First-principles data

Q: What does HSE06 give for Al2 As1 B3 P4 (R3m)?
A: The energy of formation is -0.28 eV/atom.

Q: What does SG4 give for Ge1 S1 Tl2 (I-42d)?
A: The volume is 29.7 Å³/atom.

Q: What does r2SCAN+D3(BJ) give for Bi1 La1 O2 Se1 (P2₁/m) (remark: doubtful)?
A: The hole mass (harmonic mean over directions) is 1.009 m_e.

Q: What does MACE-MPA-0 (machine-learned potential) give for Cu1 Ru1 V1 Zn1 (F-43m) (remark: doubtful: the cell is unstable against strain in DFT)?
A: The shear modulus (Hill average) is 31.03 GPa, the Young's modulus (Hill average) is 87.67 GPa, the elastic constant C11 is 180.2 GPa, the elastic constant C12 is 160.5 GPa, the elastic constant C44 is 63.59 GPa and the Poisson's ratio (Hill average) is 0.412.

Q: What does PBEsol give for P1 Si1 Tl1 (R3m)?
A: The volume is 24.4 Å³/atom.

Q: What does HISS+SOC give for ordered Mg₀.₂Hg₀.₈Se (I-4)?
A: The calculated band gap is 0.80 eV.

Task: estimate the r2SCAN result for Au1 Pd2 Zn3 (P4/mmm) (at 2.5 GPa).
Answer: lowest optical phonon at the zone centre (negative if imaginary) 62.95 cm⁻¹

Q: What does PBEsol give for Al3 As1 N1 P1 (Imm2)?
A: The transverse speed of sound in a polycrystal is 3.928 km/s and the elastic Debye temperature is 506.8 K.

Task: estimate the LDA result for Hg4 S2 Se1 Te1 (I-4).
Answer: elastic constant C44 22.95 GPa, Poisson's ratio (Hill average) 0.381, longitudinal speed of sound in a polycrystal 3.113 km/s, transverse speed of sound in a polycrystal 1.367 km/s and elastic Debye temperature 151.9 K

Task: estimate the r2SCAN+D3(BJ)-ATM result for Se6 Sn1 Ti2 (R-3).
Answer: energy of formation -0.95 eV/atom

Q: What does r2SCAN give for Be1 Te1 (P4₂/mnm)?
A: The density is 4.760 g/cm³, the mean distance to the nearest neighbour is 2.430 Å, the lattice constant a is 6.888 Å, the lattice constant c is 4.018 Å and the shortest distance from Be to another atom is 2.430 Å.
When Be1 Te1 (zincblende, F-43m) is measured, the density is 5.09 g/cm³ (calculated density).

Q: What does PBEsol give for Pt8PdAu3 (C2/m)?
A: The bulk modulus is 246 GPa.

Q: What does vdW-DF2 give for Au1 Cu1 Ga1 La1 (R3m) (on the lattice of LaNiCuGa)?
A: The density of states within about 0.2 eV of the Fermi level is 0.689 states/eV per atom and the mean Fermi velocity is 3.979 10⁵ m/s.

Task: estimate the HISS result for HfSnO4 (Cmmm).
Answer: calculated smallest direct gap 5.114 eV

Task: estimate the PBEsol result for Cu1 Ge1 Sr1 (P-6m2).
Answer: resistivity from phonons at 300 K (in the basal plane) 17.43 μΩ cm, resistivity from phonons at 300 K (along c) 107.7 μΩ cm, electron-phonon coupling constant λ 0.451 and electrons' mean free path at 300 K 5.977 nm

Task: estimate the r2SCAN result for Hf2 N3 Ti2 (Imm2).
Answer: density 9.695 g/cm³, mean distance to the nearest neighbour 2.124 Å, lattice constant a 4.281 Å, lattice constant b 4.473 Å, lattice constant c 8.850 Å and mean distance from the Ti site to its first shell of neighbours 2.167 Å

Q: What does PET-OMat-S (machine-learned potential) give for ZrIr2Zn (P4/mmm) (+1.5% biaxial strain in the (110) plane)?
A: The lowest optical phonon at the zone centre (negative if imaginary) is 109.2 cm⁻¹.

Task: estimate the SevenNet-0+D3(BJ) (machine-learned potential) result for Ba1 O8 P2 Ti1 (P-3m1).
Answer: bulk modulus 74 GPa

Task: estimate the HSE06 result for Al3 Ru2 (I4/mmm) (-4.5% biaxial strain in the (110) plane).
Answer: calculated band gap 0.00 eV

Q: What does PET-OMat-S+D3(BJ) (machine-learned potential) give for bismuthinite (Bi2S3) (Pnma) (+2.4% shear strain between [010] and [100]) (remark: without LO-TO splitting)?
A: The top optical phonon is 296 cm-1.

Q: What does PET-OMat-S (machine-learned potential) give for Al2 B1 Co2 La1 (P4/mmm)?
A: The bulk modulus is 107 GPa.

Task: estimate the PET-MAD-S 1.6 (machine-learned potential) result for As1 Na1 Sn1 (P3m1).
Answer: elastic constant C44 13.52 GPa, Poisson's ratio (Hill average) 0.261, longitudinal speed of sound in a polycrystal 3.603 km/s, transverse speed of sound in a polycrystal 2.050 km/s and elastic Debye temperature 225.7 K

Task: estimate the PET-OMAD-S (machine-learned potential) result for Ir2 Sc3 Zn1 (P4/mmm).
Answer: elastic constant C44 82.37 GPa, Poisson's ratio (Hill average) 0.297, longitudinal speed of sound in a polycrystal 4.571 km/s, transverse speed of sound in a polycrystal 2.457 km/s and elastic Debye temperature 319.1 K

Task: estimate the PBEsol result for Ag1 Ba1 Ca1 Ir1 N1 (Imma) (-1% biaxial strain in the (001) plane).
Answer: volume 21.4 Å³/atom